r2SCAN+rVV10 run on hydroxylated anatase TiO2(001) with 4.7 terminal OH/nm², reaction O-Ti(NMe2)3* + O3 → O-Ti(NMe2)2(NMeCH2-OOOH)* (oxidant's insertion; following O-H* + Ti(NMe2)4 → O-Ti(NMe2)3* + HNMe2; the grafted Ti is bonded to one O of the surface), 1.28 nm² cell (remark: the starting surface has a lower form) finished: ZPE correction to the transition state energy, referenced to the separated reactants = -0.07 eV, zero-point energy correction to the reaction energy from the separated reactants to the product = 0.14 eV